Calculated properties

Task: estimate the HSE06 result for FeLiCs2Cl6 (space group Fm-3m, cubic) (remark: not the ground state).
Answer: magnetic moment 0.50 μB/atom